DFT results

MACE-MPA-0 (machine-learned potential) run on HfNbTi2O8 (space group Cmm2) finished: lowest optical-branch frequency at the BZ center (negative for an imaginary mode) = 70.75 cm⁻¹